Calculated properties

Crystal	Space group	Case	lab value	Method	Remark	Result
Fe5Ga10Ge	P2/m	-	-	r²SCAN	-	formation energy from the elements -0.01 eV atom⁻¹
NbSbO4	Pna2_1	-	density = 5.68 g/cm³ (stibiocolumbite)	r²SCAN	-	ρ_calc 5.66 g/cm^3; E_hull (compound itself excluded from the hull) -33 meV per atom; E_coh per atom 5.67 eV atom⁻¹
Al2MgGeAs4	I-4	-	-	r²SCAN	-	elastic shear modulus 37 GPa; E 93 GPa
ordered ZnI2.5Cl0.5	Pmma	(010) facet	-	r²SCAN	may be polar	surface formation energy 0.27 J m-2
Al2ZnSiN4	I-42m	-	-	DD-r2SCANH with spin-orbit coupling	-	smallest vertical gap relative to the band gap Eg, both from DD-r2SCANH 0.23 eV
chalcopyrite CdSnP2	I-42d	wavelength: 670, thickness: 2000, diameter: 20, bias: 3, gap: HSE06, bands: semilocal	-	HSE06, with r2SCAN's spin-orbit correction	-	calculated photodiode Eg 1.14 eV
cobalt(III) oxide	Pbcn	temperature: 300	-	Boltzmann equation in the hybrid HSE06	-	directionally averaged HSE06 κL at 300 K 65.2 W/(m·K); lattice thermal conductivity along the least conductive direction at 300 K (BTE, HSE06) 53.23 W/(m·K); highest-to-lowest directional ratio of lattice thermal conductivity κl at 300 K obtained by solving the BTE with HSE06 1.35; phonon ⟨Γ/ω⟩ at 300 K (HSE06, BTE) 0.35 %; HSE06 BTE fraction of phonon thermal conductivity arising from intermode tunneling at 300 K 0.51 %
KBa6Ag3Te14	P63/mcm	temperature: 300	-	Boltzmann equation in r2SCAN+rVV10	-	mean fractional phonon linewidth ⟨Γ/ω⟩ at T = 300 K from vdW-corrected r²SCAN 3.6 %; proportion of κ_lat due to interband phonon tunnelling at 300 K (r2SCAN with vdW interactions) 29 %